Simulation summary

According to r2SCAN meta-GGA, In3ScSe6Y2 (#12) has a calculated largest eigenvalue gap in the neighborhood of the Fermi level of 0.793 eV and a calculated energy of the lowest unoccupied state relative to the highest occupied state of 0.793 eV.